At the r²SCAN on r²SCAN+rVV10 geometries level, intact adsorbed MeOH on bare Pt(111) (coverage 0.94 per nm²) shows a surface work function in the presence of the adsorbate of 4.98 eV. At the r²SCAN on r²SCAN+rVV10 geometries level, the adsorbed product of the step SiH3(NiPr2) → SiH3* + NiPr2* on bare Cu(111) (coverage 1.14 per nm²) (remark: the product may have lower forms) shows a surface work function in the presence of the adsorbate of 4.01 eV.